- InAlN2 (P3m1): r2SCAN volume 12.9 Å³/atom
- Sn2LiAg3H4 (C2): PBE volume 15.3 Å³/atom